{"formula": "Ti2VC2 (001) surface", "sg": "C2/m, #12", "case": "top layer V, then TiC", "xc": "r2SCAN", "mean tensile surface stress (τ11 + τ22)/2 [N/m]": 1.1}
{"formula": "ZrRh2Pt (001) surface", "sg": "P4/mmm, #123", "case": "top layer half a plane of Rh, then ZrPt", "xc": "r2SCAN", "outward relaxation of surface Rh atoms relative to the slab center [Å]": -0.23}